First-principles data

r2SCAN gives the point defect v(V)⁰ (site 1 of 4) in V₁₅Ru (Pm3̄m) (simulation box of 32 atoms) a mean outward relaxation of the nearest neighbours around the defect of -0.177 Å and a max. displacement of host atoms of 0.177 Å.
PET-MAD-S 1.6 (machine-learned potential) gives the point defect V(Al)⁰ in Ag₂CuAl₂ (R3̄m) (pure-element reservoirs, 35-atom supercell) a ΔEf of 1.06 eV.